Crystal	Space group	Case	Functional	Remark	Cleavage energy [J/m²]
trigonal Pd2 S1 Se1 Te2	P3m1	2D sheet, thickness of 3 layers	r2SCAN+D3(BJ)	-	0.90
monoclinic H2 Li1 N1	C2/c	2D sheet, thickness of 3 layers	rVV10	-	0.25
monoclinic Ba1 F1 Sb1 Se2	P2$_1$/c	2D sheet, 1 layer thick	HSE06+D3	-	0.24
monoclinic Cl4 Na1 O1 Os1	C2/m	2D sheet, thickness of 2 layers	rev-vdW-DF2	doubtful	0.21
alpha-ZrI$_2$	P2$_1$/m	2D sheet, thickness of 2 layers	PET-MAD-S 1.6+D3(BJ) (machine-learned potential)	-	0.29
Ti2Te2P	R-3m	sheet, 2 layers	r2SCAN+D3(BJ)	-	0.45
monoclinic Sb4 Se1 Te5	P2/m	2D sheet, thickness of 2 layers	MACE-MPA-0+D3(BJ) (machine-learned potential)	-	0.48
γ-H$_4$NI	-	2D sheet, 1 layer thick	BEEF-vdW	-	0.22